Simulation summary

When orthorhombic RbLaMgSe3 (Cmcm) is calculated with r²SCAN+rVV10, the hole mass (along a) is 1.1 m_e, the hole mass (along b) is 4.5 m_e and the hole mass (along c) is 9.3 m_e.
We ran DFT (r2SCAN) on rhombohedral SrAl2Sb2O7 (R32) and found that its hole mass (in the ab plane) is 4.6 m_e and its hole mass (along c) is 1.2 m_e.
When rhombohedral CsPbSeF (R-3m) is calculated with r²SCAN+rVV10, the hole mass (in the ab plane) is 0.62 m_e and the hole mass (along c) is 28 m_e.
When monoclinic C19H16BrNO (P21) is calculated with r²SCAN+rVV10, the hole mass (at 14° from c) is 6.4 m_e, the hole mass (at 14° from the normal to the bc plane) is 12 m_e and the hole mass (along b) is 40 m_e.